Calculated properties

thermal ALD of Pt on Pt(111) from Pt(CH3)2(CO)2, then HI, then H2, doses: 10 Pa for 2 s then 100 Pa for 10 s then 100 Pa for 10 s, with 5 s purges by a mean-field microkinetic model on optB88-vdW//rev-vdW-DF2 (worse than guessing on published processes) (remark: this model missed its lab check; the model has no sink for the precursor's carbon, so any that stays limits growth; saturation is unsure, as dense layers rebuild the surface; self-limited growth) -> net growth per cycle (GPC) of Pt at 300 °C 5.7 atoms/nm², net growth per cycle (GPC) of Pt at 400 °C 5.0 atoms/nm²
a-In-Zn-O (cation ratio In:Zn = 1:2), Zn atom (with a share of the trapped electrons; neighbours O at 1.93 and 2.00 Å; nearest metal Zn at 2.55 Å; 1.6 Å from the defect) at an O vacancy holding one H (charge -1; as H on metal; the missing O was bonded to 4 Zn; nearest metals Zn at 1.6 Å, Zn at 1.6 Å, Zn at 1.8 Å, Zn at 2.1 Å and Zn at 3.3 Å) by r2SCAN (remark: a learned potential made the glass; it may ionize in a larger cell; metals trap two of the electrons, and in HSE06 such forms are almost never as stable as charge +1) -> defect-induced increase in the s-electron population of the atom's sphere 0.09
bare monoclinic WO3(001), reaction InMe3 → InMe2* + Me* (dissociative adsorption), 1.08 nm² cell by HSE06-D3(BJ)//r2SCAN+rVV10 (remark: r2SCAN+rVV10 missed its lab check on barriers; a higher saddle may lie on the way; a lower path may exist; the saddle covers only a later part of the step; the saddle covers only part of the step) -> reverse reaction barrier -0.02 eV
amorphous oxide with a metal composition of In:Ga:Zn = 2:1:1, O atom (of a hydroxyl; neighbours Zn at 2.00 Å (which has 4 O), In at 2.26 Å (5 O), In at 2.40 Å (5 O); H at 0.983 Å; 0.98 Å from the defect) at interstitial H (charge +1; as a hydroxyl; nearest metals Zn at 2.6 Å, In at 2.7 Å, In at 3.0 Å, In at 3.0 Å and In at 3.0 Å) by HSE06 ΔSCF on r2SCAN geometries (remark: a learned potential made the glass; includes a lasting rearrangement of the glass; without the cell's charged background, about 0.2 eV higher per unit of positive charge) -> EB(O 1s) − ⟨EB(O 1s, defect-free film)⟩ 1.29 eV